Simulation summary

Nb₂Hf₂CN₃ (P4mm) by r²SCAN -> E_f -1.4 eV per atom
GaIn₂Sc₃N₆ (P2/m) by PBEsol (remark: doubtful) -> static relative permittivity 66
AlHf₄C₂Te (P-6m2) by AM05 -> E_f -0.8 eV per atom
RuAsS (P2₁/c), on the lattice of RuAsSe by HSE06 -> computed Eg 1.6 eV [measured: unstrained RuAsS (arsenopyrite type, P21/c): optical gap 1.2 eV (298 K, approximate, diffuse reflectance)]
SnZn₂SiAs₂P₂ (P1) by MACE-MPA-0 (machine-learned potential) -> E_f -0.2 eV per atom
VRu2Cd (Fm-3m), at 10 GPa by LDA -> electronic DOS in a window of about ±0.2 eV centered on the Fermi energy 1.110 states/eV per atom, mean Fermi velocity ⟨vF⟩ 2.681 10⁵ m/s
RuInNaH₆ (P312) by HSE06 -> computed Eg 3.3 eV
Fr2WOCl5 (I4mm), +2% biaxial strain in the (001) plane by SG4 -> ΔE vs. the undeformed cell 0.899 meV atom⁻¹, mean in-plane stress (negative in compression) 0.229 GPa